Within PBE, Ir2RuZn [#187] is found to have a density of 16.11 g/cm³, an energy above competing phases of 32 meV/atom, a cohesive energy of 5.71 eV/atom and a states at Fermi level of 1.08 per eV per atom.